Simulation summary

We ran HSE03 on TiY3O6 [P-62m] and found that its computed band gap is 0.00 eV.
We ran DFT (PBEsol) on LaY [R-3m] and found that its computed band gap is 0.00 eV. Measurements on LaY (phase not stated) find a band gap of 0 eV (a metal, no gap).